Calculated properties

According to r²SCAN, AuPdSn (space group P4/nmm) (in the unit cell of AuInSn) has a mean nearest-neighbour distance of 2.903 Å and a mean bond length between the Pd site and its 8 nearest neighbours of 2.904 Å.